Calculated properties

PN<sub>2</sub>F<sub>5</sub> (space group Immm) / evGW@r2SCAN / calculated smallest direct gap 14.34 eV
Zn<sub>2</sub>SSe (space group Cm), -0.5% uniaxial strain along [100] / LDA / calculated smallest direct gap 1.702 eV
cesium silicofluoride (Cs<sub>2</sub>SiF<sub>6</sub>) (space group Fm-3m), +2% biaxial strain in the (111) plane / BLYP / calculated smallest direct gap 6.966 eV
Ge<sub>2</sub>SeTe (space group Pmn2<sub>1</sub>), +2.4% biaxial strain in the (010) plane / r2SCAN+rVV10 / calculated smallest direct gap 0.879 eV